We ran r²SCAN+rVV10 on a surface Cu atom (bonded to 9 Cu, and to Ge of the adsorbate; level with the adsorbate-free surface's top heavy atom) beside reacted Ge(OMe)4 (split into C3H9GeO3 (on Cu) and CH3O (on Cu)) on clean Cu(111) (surface concentration Γ = 1.14 nm⁻²) (remark: other products may be lower) and found that its lower end of the Cu–Cu bond-length range is 2.46 angstrom, its d_max(Cu–Cu) is 2.65 angstrom and its bond length between surface Cu and adsorbate Ge is 2.30 angstrom.